{"compound": "an O vacancy with added NH near the interface of SiO2 on Si0.5Ge0.5(001) strained to Si", "system": "0.3 Å into the Si0.5Ge0.5 from interface 1", "method": "HSE06 hybrid DFT", "remark": "one site in one model; shallow levels aren't counted", "defect charge q stable over the whole Si0.5Ge0.5 bandgap [e]": 0.00}
{"compound": "non-crystalline HfAl2O5", "system": "one H2 molecule, at one cell's lowest site, centred 2.27 Å from the nearest atom of the undisturbed glass, closest contact H to O 2.03 Å", "method": "PBE0-D3(BJ) on r2SCAN+rVV10 geometries", "remark": "not checked against measurements; a learned potential made the glass; for the intact gas, which may also react with the glass", "gas insertion energy E_ins (w.r.t. the free gas, negative for binding) [eV]": 0.17}
{"compound": "baddeleyite (zirconium oxide)", "system": "Ge_Zr–Hf_Zr complex, charge +1, spin 1/2, about C1 symmetry, nucleus: O with 3 Zr at 2.06 to 2.15 Å, 2.62 Å from the atom with the most spin", "method": "PBEsol on HSE06 geometries", "isotropic part of the ¹⁷O hyperfine tensor [MHz]": -7.46, "anisotropic ¹⁷O hyperfine coupling constant b (A∥ = a + 2b) [MHz]": -16.2, "oxygen-17 quadrupole coupling constant (QCC) [MHz]": -1.23, "atomic spin population (Voronoi partitioning) [electrons]": 0.105}
{"compound": "GaF3(01-12) surface at a six-coordinate site", "system": "reaction Ga* + F* + CH3OH(g) → Ga(OCH3)* + HF(g) at a top Ga atom (originally bonded to 6 F), 2.01 nm² cell", "method": "rev-vdW-DF2//r2SCAN+rVV10", "remark": "not checked against measurements; a state may be metastable", "ΔE_rxn for the ligand-uptake step [eV]": -0.27}
{"compound": "diffusion of subsurface N toward the Al-terminated NiAl(100) surface", "system": "the most weakly bound atom of an adsorbed layer of 10.6 N atoms/nm² (7 per cell), with the others left on the surface, from its most stable site up to 2.15 Å deep to that on the surface", "method": "BEEF-vdW on rescaled rev-vdW-DF2 geometries", "remark": "not checked against measurements; metastable, as a structure with another adatom moved lies lower; not the effective barrier, as the route passes a lower minimum that would trap the atom", "transition-state energy relative to the initial state, excluding zero-point energy [eV]": 2.99}
{"compound": "Si28B6P4O75 model of BPSG with three B and two P for every 14 Si", "system": "reaction P-O + HBr → P-Br + H-O of one molecule with one P-O bond, at one 1.56 Å bond picked for a low transition state, with the attacked P bonded to 4 O, and the leaving O to 1 B and 1 P at an angle of 110° to the bond", "method": "r2SCAN on r2SCAN+rVV10 geometries", "remark": "not checked against measurements; the glass is a bond-switching model; other bonds change too; the molecule is no longer intact at the start; includes a lasting rearrangement of the glass", "relative energy ΔE of the reactant complex (free gas + empty glass = 0) [eV]": -0.04}
{"compound": "Cu_6 cluster on α-cristobalite SiO2(101) with 4.9 single silanols per nm²", "system": "lowest form found, unreacted with the surface", "method": "HSE06+D3(BJ)//r2SCAN+rVV10", "remark": "the same calculation in r2SCAN+rVV10 missed its lab check; the intact adatom is only metastable", "−E_form per atom of the adsorbed cluster, relative to isolated adatoms (positive = stable) [eV]": 1.51}
{"compound": "hydroxylated bixbyite Y2O3(111), with 3.1 bridging OH per nm²", "system": "surface Y atom (bonded to 5 O, and to Cl of the adsorbate; 1.5 Å below the adsorbate-free surface's top heavy atom; one of 3 alike) beside reacted SiMe3Cl (split into C3H9Si (on O) and Cl (on Y)), coverage 0.52 per nm²", "method": "PBEsol ΔSCF on r2SCAN+rVV10 geometries", "remark": "its lab check passed, but had no case like this; other products may be lower; less sure for a transition metal in a compound", "Y 3d5/2 core-level shift with respect to the substrate line [eV]": 0.44}
{"compound": "a free-standing (011) film of 8 cation layers cut from antipolar orthorhombic (Pbca) Hf0.5Zr0.5O2", "system": "indexed on a 10.0 × 5.2 × 5.1 Å cell, Hf and Zr in alternate planes, with 6 H2O taken up on each face per 73 Å² cell", "method": "r2SCAN+rVV10", "remark": "not checked against measurements; some molecules are loosely bound and turn easily; sensitive to the arrangement of H", "mean Bader charge of H2O bound to no cations (at the face with the higher vacuum level) [e]": -0.01, "average bond length of H2O bonded to 1 cation on the surface with the higher vacuum level [Å]": 2.30, "average Bader charge of H2O bonded to 1 cation on the surface with the higher vacuum level [e]": 0.01}
{"compound": "amorphous In-Ga-Zn oxide (In:Ga:Zn = 5:1:3)", "system": "Ga atom (bonded to 4 O; 2.94 Å from the defect) at interstitial H (charge -1; as H on metal; nearest metals In at 1.8 Å, In at 1.9 Å, Zn at 2.8 Å, Ga at 2.9 Å and Zn at 3.2 Å)", "method": "LAK on r2SCAN geometries", "remark": "such values missed their lab check; a learned potential made the glass; usually not the lowest form at this charge", "gallium-71 quadrupolar coupling C_Q [MHz]": -10.6}
{"compound": "CH3N(CH)CH3(a) → CH3N(CH)CH2(a) + H(a) on RuAl(110)-Al/Ru", "method": "rev-vdW-DF2", "remark": "not checked against measurements", "ΔE of reaction with adsorbates at infinite separation [eV]": -0.09}
{"compound": "GaN (gallium(III) nitride)", "system": "point defect Ir_i, charge 0, spin 1/2, about Cs symmetry, nucleus: Ga with 2 N at 1.85 to 1.88 Å and 1 Ir at 2.21 Å, 2.21 Å from the atom with the most spin", "method": "r2SCAN on HSE06 geometries", "e²qQ/h for ⁶⁹Ga [MHz]": 118, "atomic spin population (Voronoi partitioning) [electrons]": -0.008}